First-principles data

L12 Pt₃Cr, +1.5% equibiaxial strain in (001), other strain components zero / WC / net magnetic moment: 0.66 μB/atom; vs experiment: unstrained Pt3Cr (Cu3Au type, Pm-3m): saturation moment per atom 0.545 μB (0 K, ordered state)